Calculated properties

TlBi4F13 (#82) by r2SCAN shifted to the HSE06 gap+SOC -> refractive index perpendicular to the c axis at 589 nm 1.89, real part of the refractive index for E ∥ c at 589 nm 1.90
Hg2GeO4 (Fddd) by r2SCAN shifted to the HSE06 gap -> refractive index n along [100] at λ = 589 nm 2.09, refractive index at 589 nm for light polarized along b 2.10, real part of the refractive index for E ∥ c at 589 nm 2.27